Computed values

Within r²SCAN+rVV10, glassy Bi2O3-GeO2-TeO2 (28.2 mol% Bi2O3 and 6.4 mol% GeO2, balance TeO2) (remark: a learned potential made the glass; this method failed its lab check; its conductivities tend to be low) is found to have a κAF at 300 K of 0.464 W/(m·K) and a thermal diffusivity coefficient at 300 K of 0.229 mm²/s.

amorphous Nb76Ti24 oxide was studied in r²SCAN+rVV10 (remark: a learned potential made the glass; this method failed its lab check; its conductivities tend to be low), where its κAF at 300 K equals 0.840 W/(m·K) and its thermal diffusivity coefficient at 300 K equals 0.382 mm²/s.

glassy (TeO2)0.8(Li2O)0.05(Nb2O5)0.15 was studied in r²SCAN+rVV10 (remark: a learned potential made the glass; this method failed its lab check; its conductivities tend to be low), where its κAF at 300 K equals 0.551 W/(m·K) and its thermal diffusivity coefficient at 300 K equals 0.264 mm²/s.

glassy As46Se33Si21 was studied in r²SCAN+rVV10 (remark: a learned potential made the glass; this method failed its lab check; its conductivities tend to be low), where its κAF at 300 K equals 0.153 W/(m·K) and its thermal diffusivity coefficient at 300 K equals 0.113 mm²/s.

Within r²SCAN+rVV10, glassy Al2O3-MgO-SiO2 (33.3 mol% Al2O3 and 13.3 mol% SiO2, balance MgO) (remark: a learned potential made the glass; this method failed its lab check; its conductivities tend to be low) is found to have a κAF at 300 K of 1.40 W/(m·K) and a thermal diffusivity coefficient at 300 K of 0.576 mm²/s.

amorphous La40Zr31Ti29 oxide was studied in r²SCAN+rVV10 (remark: a learned potential made the glass; this method failed its lab check; its conductivities tend to be low), where its κAF at 300 K equals 0.847 W/(m·K) and its thermal diffusivity coefficient at 300 K equals 0.357 mm²/s.

amorphous Si54Al25B14Ti7 oxide was studied in r²SCAN+rVV10 (remark: a learned potential made the glass; this method failed its lab check; its conductivities tend to be low), where its κAF at 300 K equals 0.857 W/(m·K) and its thermal diffusivity coefficient at 300 K equals 0.479 mm²/s.

glassy (SiO2)0.776(Na2O)0.224 was studied in r²SCAN+rVV10 (remark: a learned potential made the glass; this method failed its lab check; its conductivities tend to be low), where its κAF at 300 K equals 0.812 W/(m·K) and its thermal diffusivity coefficient at 300 K equals 0.427 mm²/s.

Within r²SCAN+rVV10, glassy Hf0.82Al0.18O1.54N0.25 (remark: a learned potential made the glass; this method failed its lab check; its conductivities tend to be low) is found to have a κAF at 300 K of 0.807 W/(m·K) and a thermal diffusivity coefficient at 300 K of 0.323 mm²/s.

glassy Te88Si12 was studied in r²SCAN+rVV10 (remark: a learned potential made the glass; this method failed its lab check; its conductivities tend to be low), where its κAF at 300 K equals 0.120 W/(m·K) and its thermal diffusivity coefficient at 300 K equals 0.110 mm²/s.

Within r²SCAN+rVV10, glassy SiO2-Al2O3-B2O3-TiO2 (16.7 mol% Al2O3, 8.6 mol% TiO2 and 6.8 mol% B2O3, balance SiO2) (remark: a learned potential made the glass; the cells have voids; this method failed its lab check; its conductivities tend to be low) is found to have a κAF at 300 K of 0.891 W/(m·K) and a thermal diffusivity coefficient at 300 K of 0.479 mm²/s.

Within r²SCAN+rVV10, glassy Te60As20S13Se7 (remark: a learned potential made the glass; this method failed its lab check; its conductivities tend to be low) is found to have a κAF at 300 K of 0.136 W/(m·K) and a thermal diffusivity coefficient at 300 K of 0.112 mm²/s.